First-principles data

When a substrate-free Hf0.5Zr0.5O2 film 6 cation layers thick, cut parallel to the (100) plane of the antipolar Pbca crystal (indexed with a = 10.0 Å, b = 5.2 Å, c = 5.1 Å, alternating Hf/Zr planes, +3% in-plane biaxial strain, unpassivated) is calculated with LDA on r2SCAN+rVV10 geometries (remark: not checked against measurements; it may have no barrier to the lower form; only metastable), the surface energy γ (mean of both faces, relative to the equally strained crystal) is 1.84 J m⁻², the energy with respect to strain-free monoclinic bulk (P21/c) is 682.0 meV per cation and the absolute vacuum-level difference between the two surfaces is 0.00 eV.